Computed values

When a neutral $\mathrm{Va_{Si}}$ center in monoclinic ordered Mg$_{0.5}$Zn$_{1.5}$SiO$_{4}$ in C2, no. 5 (28-atom simulation cell) is calculated with LDA, the M$_{tot}$ per cell is 4 Bohr magnetons and the maximum local spin moment is 0.844 Bohr magnetons.
We ran GGA-PBEsol on In substituting for Sn (site 3 of 3) in ScMn6Sn6 in P6/mmm (1 in 18) and found that its M$_{tot}$ per cell is 37.55 Bohr magnetons and its maximum local spin moment is 2.288 Bohr magnetons.
When a $\mathrm{Ra_{Cs}}$ center (site 2 of 2) in tetragonal FeCsF$_{4}$ in P4/nmm, no. 129 (substitution level 1/4) is calculated with revPBE0 (remark: not the ground state), the M$_{tot}$ per cell is 19 Bohr magnetons and the maximum local spin moment is 4.244 Bohr magnetons.
When a neutral $\mathrm{La_{i}}$ center in cubic InLaF$_{6}$ in Fm$\bar{3}$m, no. 225 (32-atom simulation cell) is calculated with r2SCAN+D3(BJ) (remark: doubtful: the moment doesn't fit the electron count, so bands are partly filled on this k-mesh), the M$_{tot}$ per cell is 2.59 Bohr magnetons and the maximum local spin moment is 0.147 Bohr magnetons.
We ran GGA-PBEsol on a $\mathrm{Se_{Cl}}$ center in a sheet of ZrBrCl (with 8.33% selenium) and found that its M$_{tot}$ per cell is 1 Bohr magnetons and its maximum local spin moment is 0.235 Bohr magnetons.
When a $\mathrm{Sc_{Ca}}$ center in orthorhombic Cu$_{3}$CaO$_{4}$ in Cmmm, no. 65 (substitution level 1/4) is calculated with HSE06 (remark: doubtful), the M$_{tot}$ per cell is 3.91 Bohr magnetons and the maximum local spin moment is 0.648 Bohr magnetons.
When a $\mathrm{Pd_{Rh}}$ center in trigonal CoRhRu in P3m1, no. 156 (substitution level 1/9) is calculated with GGA-PBEsol (remark: doubtful), the M$_{tot}$ per cell is 13.91 Bohr magnetons.
When a $\mathrm{Cu_{V}}$ center in orthorhombic VSe (vanadium(II) selenide) in Cmcm, no. 63 (substitution level 1/16) is calculated with r²SCAN (remark: doubtful: the moment doesn't fit the electron count, so bands are partly filled on this k-mesh), the M$_{tot}$ per cell is 2.631 Bohr magnetons and the maximum local spin moment is 2.497 Bohr magnetons.
When a $\mathrm{N_{S}}$ center in hexagonal ordered W$_{0.75}$Mo$_{0.25}$S$_{0.5}$Se$_{1.5}$ in P$\bar{6}$m2, no. 187 (substitution level 1/6) is calculated with r2SCAN+D3(BJ) (remark: doubtful), the M$_{tot}$ per cell is 0.120 Bohr magnetons and the maximum local spin moment is 0.024 Bohr magnetons.
We ran GGA-PBEsol on a neutral $\mathrm{Va_{Ge}}$ center in monoclinic SrGeN$_{2}$ in P2$_{1}$/c, no. 14 (32-atom simulation cell) and found that its M$_{tot}$ per cell is 4 Bohr magnetons and its maximum local spin moment is 0.666 Bohr magnetons.
When P substituting for O (site 3 of 3) in NaCr3O8 in C2/m (1 in 24) is calculated with r2SCAN+rVV10, the M$_{tot}$ per cell is 10 Bohr magnetons and the maximum local spin moment is 2.401 Bohr magnetons.
We ran r2SCAN+rVV10 on a $\mathrm{Cl_{Te}}$ center (site 2 of 6) in trigonal Zn$_{2}$CdBe$_{3}$Te$_{6}$ in P3m1, no. 156 (substitution level 1/24) (remark: doubtful: the moment doesn't fit the electron count, so bands are partly filled on this k-mesh) and found that its M$_{tot}$ per cell is 0.556 Bohr magnetons and its maximum local spin moment is 0.055 Bohr magnetons.